First-principles data

With r2SCAN+rVV10, we obtain for cubic Nd3Au3Bi4 (I-43d) (at a temperature of 300 K) a 50% thermal conductivity accumulation frequency of 22 cm^-1.
Calculations on hexagonal zirconium(IV) selenide (P6_3mc) (at a temperature of 300 K) with r2SCAN+rVV10 yield a 50% thermal conductivity accumulation frequency of 46 cm^-1 and a 90% thermal conductivity accumulation frequency of 123 cm^-1.
With r²SCAN, we obtain for monoclinic strontium monofluorophosphate (P2_1/c) (at a temperature of 600 K) a 50% thermal conductivity accumulation frequency of 59 cm^-1 and a 90% thermal conductivity accumulation frequency of 527 cm^-1.
With r2SCAN+U, we obtain for rhombohedral CrNb3(PO4)6 (R3) (at a temperature of 300 K) a 50% thermal conductivity accumulation frequency of 80 cm^-1 and a 90% thermal conductivity accumulation frequency of 255 cm^-1.
With r²SCAN, we obtain for triclinic K2Mg(H2P2O7)2·2H2O (P-1) (at a temperature of 300 K) a 90% thermal conductivity accumulation frequency of 217 cm^-1.
Calculations on cubic Ce3Au3Bi4 (I-43d) (at a temperature of 300 K) with r2SCAN+rVV10 yield a 50% thermal conductivity accumulation frequency of 22 cm^-1 and a 90% thermal conductivity accumulation frequency of 48 cm^-1.
With r²SCAN, we obtain for GdWO4Br (P-1) (at 300 K) a 50% thermal conductivity accumulation frequency of 37 cm^-1.
With r2SCAN+U, we obtain for Ag2MnTeO6 (R3) (at 600 K) a 50% thermal conductivity accumulation frequency of 103 cm^-1 and a 90% thermal conductivity accumulation frequency of 325 cm^-1.
Calculations on triclinic BaCo(SO4)2 (P-1) (at a temperature of 300 K) with r2SCAN+U yield a 50% thermal conductivity accumulation frequency of 63 cm^-1 and a 90% thermal conductivity accumulation frequency of 230 cm^-1.
Calculations on heidornite (Na2Ca3B5O8(SO4)2(OH)2Cl) (at a temperature of 300 K) with r²SCAN yield a 90% thermal conductivity accumulation frequency of 431 cm^-1.
With r²SCAN, we obtain for monoclinic K2SrP2O6 (C2/m) (at a temperature of 300 K) a 50% thermal conductivity accumulation frequency of 72 cm^-1.
Calculations on hexagonal thallium(I) orthophosphate (P6_3) (at a temperature of 300 K) with r²SCAN yield a 90% thermal conductivity accumulation frequency of 65 cm^-1.
Calculations on cubic YMn3Al4O12 (Im-3) (at a temperature of 300 K) with r2SCAN+U yield a 50% thermal conductivity accumulation frequency of 85 cm^-1 and a 90% thermal conductivity accumulation frequency of 372 cm^-1.
With r²SCAN, we obtain for rhombohedral SrBi2Al2O7 (R32) (at a temperature of 300 K) a 90% thermal conductivity accumulation frequency of 218 cm^-1.
With r²SCAN, we obtain for K3Ho(PO4)2 (P21/m) (at 600 K) a 90% thermal conductivity accumulation frequency of 295 cm^-1.
With r²SCAN, we obtain for Sr2ZnRhO6 (P21/c) (at 300 K) a 50% thermal conductivity accumulation frequency of 62 cm^-1 and a 90% thermal conductivity accumulation frequency of 471 cm^-1.